r2SCAN-L run on Ca2Cu4Se3S (Cm) (remark: doubtful: it includes the strain energy of another functional's geometry) finished: excess enthalpy over a mechanical mixture of P-3m1 CaCu2S2 and P-3m1 CaCu2Se2 = 4.911 meV per atom